Ta(110) (clean surface), C atom (in C3H9Si; bonded to 3 H and Si, and to Ta of the surface; one of 2 alike) of the adsorbed product of the step SiHMe3 → SiMe3* + H*, coverage 0.81 × 10¹⁴ cm⁻² by r2SCAN+rVV10 (remark: the product may have lower forms) -> d_min(C–H) 1.09 Å, longest C–H bond 1.12 Å, d_C-Si 1.93 Å, C–Ta(surf) bond length 2.66 Å, vertical position with respect to the top non-H surface atom prior to adsorption 2.8 Å
GaP (gallium(III) phosphide) (F4̄3m), struck Ga lattice atom, PKA bonded to 4 P, 144-atom supercell, 0 K, recoil along [0.27 -0.77 1], 48° from the direction to a bonded neighbor, impact parameter 0.9 Å relative to the Ga atom 3.8 Å ahead by r2SCAN molecular dynamics (remark: not checked against measurements; from the kinematics of one head-on collision with a free atom) -> E_min of Xe ions to transfer Ed (any surviving defect) 13.8 eV, electron beam energy threshold for any lasting displacement damage 306 keV
BeTe (F-43m), in tension along [100], other stresses relaxed by r2SCAN meta-GGA -> Be-Te bond length (most elongated bond of this type) under a tensile strain of 27.5% 2.643 Å
H/Si(001)-(2×1) (fully covered apart from the reacting sites), band of the symmetric C-H stretch of CH3 bonded to Ge (one mode per cell) at the reacting site after the step SiH3CH3(g) → SiH3* + CH3* (at the two atoms of one dimer (bare Ge and bare Ge)), cell area 2.4 nm² by rev-vdW-DF2 (remark: not checked against measurements; the product may have lower forms) -> infrared intensity per cell for polarization perpendicular to the surface 2.9 km/mol
amorphous GaZnO_x (Ga/Zn = 5/1), O atom (of a hydroxyl; neighbours Ga at 1.89 Å (which has 5 O), Ga at 1.90 Å (5 O); H at 1.004 Å; 1.0 Å from the defect) at interstitial H (charge +1; as a hydroxyl; nearest metals Zn at 2.4 Å, Ga at 2.6 Å, Ga at 2.6 Å, Zn at 2.8 Å and Zn at 2.8 Å) by LAK with a full core hole on r2SCAN geometries (remark: such values missed their lab check; a learned potential made the glass) -> O K-edge absorption onset shift relative to the same atom without the defect 1.83 eV, shift of the intensity-weighted mean energy of the O K-edge absorption vs. the same atom with the defect absent 1.18 eV
α-cristobalite SiO₂(101) surface with 4.9 single silanol groups per nm², band of the bend of SH bonded to Hf (mixed with the torsion of OH bonded to Si; one mode per cell) at the reacting site after the step O-HfBr3* + H2S → O-HfBr2(SH)* + HBr (earlier: HfBr4 binds at O-H and loses Br as HBr), cell area 1.6 nm² by r2SCAN+rVV10 (remark: not checked against measurements; the product may have lower forms) -> infrared intensity per cell for polarization perpendicular to the surface 0.3 km/mol
Al₃Zr (zirconium trialuminide) (I4/mmm), isolated [100] nanowire with a diameter of 0.62 nm, made, D0_23, 7-atom axial repeat (Al₅Zr₂) by r2SCAN meta-GGA -> fractional coordination loss 1 − ⟨Z⟩/Z_bulk of the ideal cut (neighbors within 3.4 Å) 48 %, fraction of undercoordinated atoms in the ideal bulk-cut structure 100 %
adsorbed XeF₂ on a bare β-Ga₂O₃ (010) surface, intact molecule, surface coverage 0.73 nm^-2 by RPBE-D3//r2SCAN+rVV10 (remark: not checked against measurements; the surface is metastable, as it has a lower form; at best metastable, as a reacted form is lower in r2SCAN+rVV10) -> adsorption energy (negative if bound) -0.83 eV